Computed values

monoclinic hafnia, Co hopping between interstitial positions, path: the lowest for long-range travel along one line, charge +2 by r²SCAN (remark: a change of spin could lower the barrier; not checked against measurements) → Em 3.36 eV
gas-phase dissociation Ru(allyl)Br → RuBr + allyl by CCSD(T)//ωB97X-D3(BJ) (remark: not checked against measurements) → BDE(0 K) 3.26 eV
SiO2 on InGaZnO4 (both amorphous, model 2), model's 10 O atoms bonded to two Ga and one Zn in the amorphous InGaZnO4 in a stack by PBEsol on HSE06 geometries (remark: atoms' shifts narrowly missed their lab check; one small model of the interface) → mean initial-state O 1s binding energy shift relative to the average in the amorphous InGaZnO4 interior -0.06 eV, min ΔEB(O 1s, initial state) relative to the amorphous InGaZnO4 interior mean -0.48 eV, highest O 1s core-level BE shift excluding final-state effects, referenced to the mean line inside the amorphous InGaZnO4 0.44 eV
hexagonal gallium(III) nitride (P6_3mc), interstitial lithium at an a-type threading edge dislocation (TED), Burgers vector 1/3⟨11-20⟩, line along [0001], glide plane (1-100), core structure: 5/7 ring, one defect per 10.4 Å of line by HSE06 on r²SCAN geometries (remark: the same calculation in r2SCAN missed its lab check in Si) → defect–dislocation binding energy for q = +1, positive for attraction 1.79 eV
zinc-blende GeSi (F-43m), La replacing Ge by G0W0 from r²SCAN + r²SCAN relaxation energies (remark: not converged with the cell's size; less sure for a partly filled d or f shell; a charge may not be stable; not checked against measurements) → donor level (+/0) above Ev 0.39 eV, acceptor level (0/-) above Ev 0.52 eV
lone Ru adatom on an Si-doped Ru(0001) surface (1/4 of top-layer sites substituted) by transition-state theory on RPBE with PBEsol's prefactor (remark: not checked against measurements; the added element's arrangement is assumed; the prefactor is assumed, and may be tenfold off) → exchange frequency per pathway with a surface atom at 25 °C 3.5e-05 s⁻¹, exchange frequency per pathway with a surface atom at 100 °C 0.092 s⁻¹, exchange frequency per pathway with a surface atom at 250 °C 740 s⁻¹, exchange frequency per pathway with a surface atom at 400 °C 110000 s⁻¹
non-crystalline SiO2 with 4.1 surface OH groups per square nanometer, reaction Mo(CO)6 → Mo(CO)5* + CO at a full inhibitor layer of trimethoxy(phenyl)silane (bound by SiPh(OMe)3 + H* → SiC8H11O2* + CH4O; 2.1 per nm²), less one molecule per cell,, cell footprint 1.45 nm² by optB88-vdW//r²SCAN+rVV10 (remark: not checked against measurements; one patch of a glass that a learned potential made; the reference layer relaxed to a lower form; the slab has a lower form) → transition-state energy referenced to the reactants at infinite separation 0.28 eV, activation barrier from the adsorbed state 1.24 eV, shift of the transition-state energy by the inhibitor, inhibited less uninhibited surface, each at its best site 0.14 eV, reaction energy to the adsorbed products, relative to the separated reactants -0.10 eV, ΔE, separated reactants → separated products 0.07 eV
gaseous MgCp2, name: bis(cyclopentadienyl)magnesium by binary-encounter-Bethe (BEB) theory on Hartree-Fock orbitals with an ωB97M-V threshold (remark: not checked against measurements) → peak total electron-impact ionisation cross-section 24.2 Å², electron energy at the ionization cross section maximum 70 eV